First-principles data

At the transition-state theory on PBEsol with r²SCAN+rVV10's prefactor level, an isolated ruthenium adatom on the (100) surface of copper subjected to 1.5% tensile biaxial strain (remark: not checked against measurements; the prefactor is assumed, and may be tenfold off) shows a single-path rate of place exchange between adatom and surface atom at 25 °C of 2500 s⁻¹, a single-path rate of place exchange between adatom and surface atom at 100 °C of 180000 s⁻¹, a single-path rate of place exchange between adatom and surface atom at 250 °C of 2.2e+07 s⁻¹ and a single-path rate of place exchange between adatom and surface atom at 400 °C of 3.3e+08 s⁻¹.